crystal  space group  case  theory  remark  result
tantalum trialuminide  #139  D0₂₂ type, tensile loading along [100] superimposed on 4 GPa hydrostatic pressure held fixed, remaining stresses relaxed, stress and strain referred to the pressurized reference state  r2SCAN meta-GGA  -  lateral strain normal to both the tensile axis and [010] at 1% elongation -0.1 %; lateral strain normal to both the tensile axis and [010] at 2.5% elongation -0.3 %; lateral strain normal to both the tensile axis and [010] at 5% elongation -0.5 %; lateral strain normal to both the tensile axis and [010] at 7.5% elongation -0.6 %; lateral strain normal to both the tensile axis and [010] at 10% elongation -0.6 %; lateral strain normal to both the tensile axis and [010] at 12.5% elongation -0.4 %
barium fluoride  #225  C1 (fluorite) structure, fully relaxed tensile deformation in the [111] direction  r2SCAN meta-GGA  -  lateral strain normal to both the tensile axis and [1-10] at 15% elongation -3.3 %; lateral strain normal to both the tensile axis and [1-10] at 17.5% elongation -3.6 %; lateral strain normal to both the tensile axis and [1-10] at 20% elongation -3.8 %
ruthenium monosilicide  #221  under uniaxial compression along [111], all other stress components relaxed  r2SCAN meta-GGA  past the first instability in r2SCAN  transverse strain perpendicular to the loading direction and to [1-10] at 24% compressive strain 9.2 %; transverse strain perpendicular to the loading direction and to [1-10] at 26% compressive strain 10.4 %; transverse strain perpendicular to the loading direction and to [1-10] at 28% compressive strain 11.7 %; transverse strain perpendicular to the loading direction and to [1-10] at 30% compressive strain 13.2 %
vanadium aluminum carbide  #194  MAX phase, uniaxial tension along [2-1-10], all other stress components relaxed  r2SCAN meta-GGA  run without spin, though a magnetic state lies lower at the highest stress; past the first instability in r2SCAN  lateral strain ε_lat parallel to [0001] at 20% axial extension -5.7 %; lateral strain ε_lat parallel to [0001] at 22.5% axial extension -6.2 %; lateral strain ε_lat parallel to [0001] at 25% axial extension -6.8 %; lateral strain ε_lat parallel to [0001] at 27.5% axial extension -8.1 %
scandium nitride  #225  under [100] uniaxial tensile stress  r2SCAN meta-GGA  -  lateral strain ε_lat parallel to [010] at 1% axial extension -0.2 %; lateral strain ε_lat parallel to [010] at 2.5% axial extension -0.5 %
niobium trialuminide  #139  D022 structure, uniaxial tension along [001] at a constant hydrostatic tension of 2 GPa, all other stress components relaxed, stress and strain measured from the hydrostatic state  r2SCAN meta-GGA  past the first instability in r2SCAN  lateral strain normal to both the tensile axis and [100] at 17.5% elongation -1.1 %; lateral strain normal to both the tensile axis and [100] at 20% elongation -1.2 %; lateral strain normal to both the tensile axis and [100] at 22.5% elongation -1.3 %; lateral strain normal to both the tensile axis and [100] at 25% elongation -1.4 %; lateral strain normal to both the tensile axis and [100] at 27.5% elongation -1.5 %; lateral strain normal to both the tensile axis and [100] at 30% elongation -1.5 %
aluminum arsenide  #216  under uniaxial compression along [100], all other stress components relaxed  r2SCAN meta-GGA  -  transverse strain perpendicular to the loading direction and to [010] at 12% compressive strain 4.5 %; transverse strain perpendicular to the loading direction and to [010] at 14% compressive strain 5.3 %; transverse strain perpendicular to the loading direction and to [010] at 16% compressive strain 6.1 %; transverse strain perpendicular to the loading direction and to [010] at 18% compressive strain 6.9 %; transverse strain perpendicular to the loading direction and to [010] at 20% compressive strain 7.8 %; transverse strain perpendicular to the loading direction and to [010] at 22% compressive strain 8.6 %
vanadium carbide  #225  under [111] uniaxial tensile stress  r2SCAN meta-GGA  run without spin, though a magnetic state lies lower at the highest stress; past the first instability in r2SCAN  lateral strain normal to both the tensile axis and [1-10] at 25% elongation -5.0 %; lateral strain normal to both the tensile axis and [1-10] at 27.5% elongation -5.6 %; lateral strain normal to both the tensile axis and [1-10] at 30% elongation -6.1 %; lateral strain normal to both the tensile axis and [1-10] at 32.5% elongation -6.7 %; lateral strain normal to both the tensile axis and [1-10] at 35% elongation -7.5 %; lateral strain normal to both the tensile axis and [1-10] at 37.5% elongation -8.2 %